At the HSE12s level, the Zr₂O(001) surface in P4₂/mnm (8.1 Å thin film) shows a work function of 3.32 eV. According to optB88-vdW, Ca₂MgCoRh in C2/c (remark: doubtful: it includes the strain energy of another functional's geometry) has a formation energy of -0.24 eV per atom. According to HSE06 hybrid DFT, the La₂Fe₂O₃S₂(100) surface in I4/mmm (7.9 Å thin film) (remark: doubtful: the run may have ended in a false, metastable or unconverged electronic or spin state) has a calculated band gap of 0.00 eV. At the HSE06 hybrid DFT level, Sc₅Co₄Ga in P4/mmm shows a magnetic moment of 0.15 μB per atom. According to DFT (PBEsol), Mn6Co5Ni in Immm has a density of states within about 0.4 eV of the Fermi level of 0.889 states/eV per atom, a spin polarisation near the Fermi level of 58.03 % and a largest spin moment on one atom of 2.911 μB. According to optB88-vdW, the (10-10) surface of La6AlSb2 in P-62m (22.0 Å film) has a density of states within about 0.2 eV of the Fermi level of 1.388 states/eV per atom. At the HSE06 hybrid DFT level, a neutral Ru-on-P antisite (9-fold site) in YRu6P4 in P-6m2 (33-atom cell) (remark: doubtful: the average over energy may be far from the value at the Fermi level itself, and can even change the other way) shows a density of states within about 0.4 eV of the Fermi level of 0.306 states/eV per atom. At the rSCAN level, Ba₂Ca₂SbBiS in I4mm shows a formation energy of -1.57 eV per atom. According to r2SCAN meta-GGA, a (100) slab of Ag₂Sn (~7 Å thick, outermost Sn replaced by Bi) has a work function of 4.26 eV. At the r2SCAN meta-GGA level, Sr₆SSe₃Te₂ in C2/m shows a volume of 32.6 Å³ per atom. According to r2SCAN meta-GGA, S_Te in In₄BiTe₂ in I4₁/amd (1-in-8 replacement) has a lattice constant c of 9.612 Å, a mean distance from the doped site to its 6 nearest neighbours of 2.899 Å and a change in volume per atom of -1.127 %. According to MS-B86bl, the Sr₂P(11-20) surface in R-3m (8.8 Å thin film) has an ionization energy of 2.25 eV. At the r2SCAN meta-GGA level, the HfCoNiGa(110) surface in F-43m (4.2 Å thin film) (remark: doubtful) shows a density of states within about 0.2 eV of the Fermi level of 0.561 states/eV per atom. According to optPBE-vdW, the (110) surface of Nb2MoCo in Fm-3m (4.4 Å film) has a density of states within about 0.2 eV of the Fermi level of 1.631 states/eV per atom, a spin polarisation near the Fermi level of 4.15 % and a largest spin moment on one atom of 0.108 μB. At the r2SCAN meta-GGA level, Ti₃MoNi₂ in P4/mmm shows a density of states within about 0.4 eV of the Fermi level of 1.024 states/eV per atom. At the HSE06 hybrid DFT level, the CsRbBi₂S₄(100) surface in C2 (19.6 Å thin film) shows an ionization energy of 5.24 eV. At the r2SCAN+rVV10 level, neutral Oᵢ in WOI₃ in P4₂/mnm (vs. pure elements, 40 atoms/cell) shows a formation energy of -1.39 eV. At the BEEF-vdW level, TiMnRhGe in F-43m (remark: doubtful: the gap is so narrow that the bands may be inverted) shows an electron effective mass of 1.39 electron masses. According to r2SCAN+D3(BJ)-ATM, a sheet of Li2HfCl6 in R-3 (2 layers) has an ionization energy of 8.51 eV. According to HSE06 hybrid DFT, the CsBrF₆(11-20) surface in R-3m (5.8 Å thin film) has a calculated band gap of 5.20 eV. According to HSE06+D3(BJ), a 2D sheet of NiSe₂ in P-3m1 (1L) (remark: doubtful: this k-mesh is coarse for a metal) has an ionization energy of 5.23 eV. According to HSE06 hybrid DFT, Cs₂LiAlCl₆ in P-3m1 has a formation energy of -1.98 eV per atom. According to HSE06 hybrid DFT, the Au₅Ag₄Ge(101) surface in P4/mmm (8.6 Å thin film) (remark: doubtful: it includes the strain energy of another functional's geometry) has a surface energy of 0.88 J/m². At the optPBE-vdW level, the Ni₄Al(001) surface in Imma (17.8 Å thin film) (remark: doubtful: it includes the strain energy of another functional's geometry) shows a surface energy of 2.06 J/m². According to HSE06 hybrid DFT, In2MnZr2S6 in C2/m (remark: not the ground state) has a lattice constant a of 6.415 Å, a lattice constant b of 11.16 Å, a lattice constant c of 7.786 Å, a density of 4.077 g/cm³, a mean distance to the nearest neighbour of 2.666 Å and a β of the conventional cell of 105.5 °. According to vdW-DF-cx, Al₃B₄N₆As in R3m has a density of states within about 0.4 eV of the Fermi level of 0.057 states/eV per atom. According to DFT (PBEsol), neutral V_Ag in Au₅AgSb in P4/mmm (vs. pure elements, 28 atoms/cell) has a formation energy of 0.71 eV. At the r2SCAN+SOC level, the LuZnSn₂(100) surface in P4/nmm (8.5 Å thin film) shows a surface energy of 0.91 J/m². According to AM05, LaY₅As₆ in C2/m has a density of states within about 0.4 eV of the Fermi level of 0.135 states/eV per atom. According to DFT (PBEsol), a neutral B interstitial in Mg3BN3 in P63/m (28-atom cell) (remark: doubtful) has a calculated widest gap near the Fermi level of 0.954 eV. At the r2SCAN+SOC level, the (11-20) surface of CaAu2AgAl2 in P-3m1 (11.1 Å film) shows a density of states within about 0.2 eV of the Fermi level of 0.391 states/eV per atom. At the v2-sregTM level, Y₂HfGa₂ in P4/mbm (remark: doubtful) shows a density of states within about 0.2 eV of the Fermi level of 0.734 states/eV per atom.